compound	space group	method	remark	ΔE_f [eV atom⁻¹]
orthorhombic Pb4Sc2Y	Immm	OFR2	doubtful: it includes the strain energy of another functional's geometry	-0.31
Ti2Fe	I4/mmm	DFT-PBEsol	-	-0.27
orthorhombic NiCoTi2Ge2	Pmc21	DFT-PBEsol	-	-0.71
trigonal Ni2PtRu6	P-3m1	AM05	doubtful: it includes the strain energy of another functional's geometry	0.12